Computed values

When a Cl atom (in Cl3HMoS; bonded to Mo; one of 3 alike) of the adsorbed product of the step O-MoCl4* + H2S → O-MoCl3(SH)* + HCl (earlier: MoCl5 binds at O-H and loses Cl as HCl) on hydroxylated α-cristobalite SiO<sub>2</sub>(101) (single silanols, 4.9 OH/nm²) (surface coverage 0.61 nm⁻²) is calculated with r²SCAN on r²SCAN+rVV10 geometries (remark: the product may have lower forms), the Cl Bader charge (ground state) is -0.45 e, the Cl Bader charge (core-hole state, incl. hole charge) is 0.10 e, the gain in QTAIM electron population of the adsorbate due to the core hole (exaggerates the charge transfer) is 0.15 and the peak-to-peak variation of the initial-state chlorine 2p3/2 shift among like atoms is 0.38 eV. When a Cl atom (bonded to Mo, and to Ge of the surface) of intact adsorbed MoO2Cl2 on bare Ge(100), with buckled dimers (p(2×2)) (coverage 0.78 per nm²) is calculated with r²SCAN on r²SCAN+rVV10 geometries, the Cl Bader charge (ground state) is -0.55 e, the Cl Bader charge (core-hole state, incl. hole charge) is 0.02 e and the gain in QTAIM electron population of the adsorbate due to the core hole (exaggerates the charge transfer) is 0.36. When a Cl atom (bonded to In, and to Zn of the surface) of intact adsorbed InCl3 on bare amorphous InGaZnO<sub>4</sub> substrate (surface coverage 0.86 nm⁻²) is calculated with r²SCAN on r²SCAN+rVV10 geometries (remark: one small patch, and a learned potential made the glass), the Cl Bader charge (ground state) is -0.60 e, the Cl Bader charge (core-hole state, incl. hole charge) is 0.06 e and the gain in QTAIM electron population of the adsorbate due to the core hole (exaggerates the charge transfer) is 0.25. We ran r²SCAN on r²SCAN+rVV10 geometries on a Cl atom (in AlCl2; bonded to Al; Cl-Al 2.12 Å) of reacted AlCl3 (split into AlCl2 (on O) and Cl (on Mo)) on Mo(110) with half a monolayer of O adsorbed at three-fold hollows in a (2×1) pattern (surface coverage 0.89 nm⁻²) (remark: other products may be lower) and found that its Cl Bader charge (ground state) is -0.79 e, its Cl Bader charge (core-hole state, incl. hole charge) is -0.03 e and its gain in QTAIM electron population of the adsorbate due to the core hole (exaggerates the charge transfer) is 0.27. When a surface Cl atom (bonded to Si; 1.1 Å below the adsorbate-free surface's top heavy atom) beside intact adsorbed 1,3-dimethylimidazol-2-ylidene on Cl-terminated Si(100)-(2×1) (one Cl per dimer atom) (surface coverage 0.85 nm⁻²) is calculated with r²SCAN on r²SCAN+rVV10 geometries (remark: a bond of the surface opens), the Cl Bader charge (ground state) is -0.70 e and the Cl Bader charge (core-hole state, incl. hole charge) is -0.05 e. When a Cl atom (in Cl3Zr; bonded to Zr; accepting an H bond from O; Cl-Zr 2.42 Å; one of 2 alike) of the adsorbed product of the step O-H* + ZrCl4 → O-ZrCl3* + HCl on hydroxylated α-Al<sub>2</sub>O<sub>3</sub>(0001) surface with 15.3 bridging OH groups per nm² (surface coverage 0.73 nm⁻²) is calculated with r²SCAN on r²SCAN+rVV10 geometries (remark: the product may have lower forms), the Cl Bader charge (ground state) is -0.67 e, the Cl Bader charge (core-hole state, incl. hole charge) is 0.06 e, the gain in QTAIM electron population of the adsorbate due to the core hole (exaggerates the charge transfer) is 0.19 and the peak-to-peak variation of the initial-state chlorine 2p3/2 shift among like atoms is 0.13 eV. When a Cl atom (bonded to Si of the surface) of reacted PCl3 (split into Cl2P (on Ni and Si) and Cl (on Si)) on bare NiSi(010), in the setting Pnma, whose b is the shortest axis (coverage 0.89 per nm²) is calculated with r²SCAN on r²SCAN+rVV10 geometries (remark: the thin slab distorts; the surface is metastable, as it has a lower form; other products may be lower), the Cl Bader charge (ground state) is -0.76 e, the Cl Bader charge (core-hole state, incl. hole charge) is -0.08 e and the gain in QTAIM electron population of the adsorbate due to the core hole (exaggerates the charge transfer) is 0.40. When a Cl atom (bonded to Si, and to Cu of the surface) of intact adsorbed SiMe3Cl on pristine Cu(111) (surface coverage 1.14 nm⁻²) is calculated with r²SCAN on r²SCAN+rVV10 geometries, the Cl Bader charge (ground state) is -0.77 e. When a Cl atom (bonded to Si) of intact adsorbed Si(nPr)Cl3 on pristine Ru(0001) (surface coverage 0.99 nm⁻²) is calculated with r²SCAN on r²SCAN+rVV10 geometries (remark: at best metastable, as a reacted form is lower), the Cl Bader charge (ground state) is -0.74 e. We ran r²SCAN on r²SCAN+rVV10 geometries on a Cl atom (bonded to Ta of the surface; Cl-surface Ta 2.35 Å) of reacted Cl2 (split into 2 × Cl (on Ta)) on adsorbate-free cubic-phase TaN(100) with structural distortion (surface coverage 0.65 nm⁻²) (remark: the thin slab distorts; the surface is metastable, as it has a lower form; other products may be lower) and found that its Cl Bader charge (ground state) is -0.65 e, its Cl Bader charge (core-hole state, incl. hole charge) is 0.00 e and its gain in QTAIM electron population of the adsorbate due to the core hole (exaggerates the charge transfer) is 0.39. We ran r²SCAN on r²SCAN+rVV10 geometries on a Cl atom (bonded to Si, and to Rh of the surface) of intact adsorbed SiCl2 on bare Rh(111) (coverage 1.01 per nm²) (remark: at best metastable, as a reacted form is lower) and found that its Cl Bader charge (ground state) is -0.65 e, its Cl Bader charge (core-hole state, incl. hole charge) is -0.08 e and its gain in QTAIM electron population of the adsorbate due to the core hole (exaggerates the charge transfer) is 0.73. When a Cl atom (in Cl3Ti; bonded to Ti) of the adsorbed product of the step O-H* + TiCl4 → O-TiCl3* + HCl on hydroxylated m-HfO<sub>2</sub>(-111) with terminal and bridging OH coverages of 2.3 and 2.3 nm⁻² (surface coverage 0.76 nm⁻²) is calculated with r²SCAN on r²SCAN+rVV10 geometries (remark: the product may have lower forms), the Cl Bader charge (ground state) is -0.57 e, the Cl Bader charge (core-hole state, incl. hole charge) is 0.10 e and the gain in QTAIM electron population of the adsorbate due to the core hole (exaggerates the charge transfer) is 0.29.